Computed values

Compound & Symmetry & Case & Theory & Remark & Result \\
\hline
Cd3Te7Zn4 & P1, #1 & neutral Te vacancy defect (site 2 of 7), 42-atom cell, chemical potentials of the pure elements & r²SCAN+SOC & doubtful: it includes the strain energy of another functional's geometry & energy of formation 2.8 eV \\
Y6BS5 & C2/m & neutral S interstitial, 36-atom cell & PBEsol & - & mean density of states in a window of roughly ±0.4 eV centred on E_F 0.329 states/eV per atom \\
KHg4BiAs2 & P4mm & - & HSE06 & - & mean density of states in a window of roughly ±0.4 eV centred on E_F 0.265 states/eV per atom \\
Li2Se4SnZn & Pc, #7 & Pb-on-Li substitution (site 1 of 2), 1 out of 8 & HSE06 & - & ΔE_sub 2.8 eV \\
MoReS3Se & Cm, #8 & neutral Mo on the Re site (next to 6 S), periodic cell with 24 atoms & HSE06+D3(BJ) & - & mean density of states in a window of roughly ±0.4 eV centred on E_F 0.301 states/eV per atom \\
BaCo2F6 (11-20) surface & P-31m, #162 & t_film = 8.0 Å & r²SCAN+rVV10 & - & ionization potential 5.3 eV \\
B2Ba2CdO6 & - & (100)-cut slab, ca. 8 Å thick, outermost barium exchanged for strontium & PBEsol & - & electron affinity (EA) 2.2 eV \\
Au3Ag & Cmmm & neutral Ag vacancy, 32-atom cell & HSE06 & - & mean density of states in a window of roughly ±0.4 eV centred on E_F 0.235 states/eV per atom \\
hexagonal Cr2N & - & W-on-Cr substitution, 1 out of 18 & OFR2 & doubtful: it includes the strain energy of another functional's geometry & ΔE_sub 0.6 eV \\
Fe2Ni3Pt2 (001) surface & I4/mmm, #139 & t_film = 12.4 Å & r²SCAN & - & net magnetic moment μ 1.3 μ_B/atom \\
Bi2CaNbO8 & Cmmm, #65 & - & vdW-DF-cx & doubtful: it includes the strain energy of another functional's geometry & formation energy -1.9 eV/atom \\
AsGaIn4Sb4 & R3m, #160 & neutral Sb vacancy defect (site 2 of 4), periodic cell with 30 atoms & MVS & - & mean density of states in a window of roughly ±0.4 eV centred on E_F 0.125 states/eV per atom \\
AlCY (110) surface & Cmcm, #63 & t_film = 9.7 Å & rMS-RPBEl & - & mean density of states in a window of roughly ±0.2 eV centred on E_F 0.491 states/eV per atom \\
VMoPt14 & P4/mmm & neutral Pt vacancy (site 1 of 5), 32-atom cell & PBEsol & - & mean density of states in a window of roughly ±0.4 eV centred on E_F 1.048 states/eV per atom; largest atomic spin magnetic moment 0.000 μ_B \\
Mo8Ta2W (001) surface & C2/m, #12 & t_film = 13.6 Å & PBEsol & - & work function 3.9 eV \\
Au3Mg2SnSr3 (010) surface & Amm2, #38 & t_film = 20.2 Å & PBEsol & - & surface energy 0.8 J m⁻² \\
HgTe6Zn5 & P31m, #157 & - & Stillinger-Weber (force field) & - & v_t (polycrystal) 1.772 km s⁻¹; θ_D^el 192.2 K \\
Mo2Nb6Ta (100) surface & C2/m, #12 & t_film = 4.9 Å & HSEsol & - & mean density of states in a window of roughly ±0.2 eV centred on E_F 0.611 states/eV per atom \\
HfOZr & P3m1, #156 & - & PBEsol & without LO-TO splitting & top zone-centre optical mode 416 1/cm \\
Sc3PdAg2 & P4/mmm & neutral Pd-on-Sc antisite (14-fold site), 24-atom cell, from the pure elements & PBEsol & - & energy of formation 0.2 eV \\
FeMn3 (10-11) surface & P6_3/mmc, #194 & t_film = 11.5 Å & r²SCAN & - & mean density of states in a window of roughly ±0.2 eV centred on E_F 1.276 states/eV per atom \\
Co3Hf2Zr (110) surface & P4/mmm, #123 & t_film = 8.8 Å & HSE12s & doubtful & net magnetic moment μ 0.5 μ_B/atom \\
AgAlCd2Se4 & I-42m, #121 & - & r²SCAN & - & effective mass of electrons 0.13 mₑ \\
Pt3Sr2Zn6 & P-62m, #189 & - & HSE06 & - & mean density of states in a window of roughly ±0.4 eV centred on E_F 0.316 states/eV per atom \\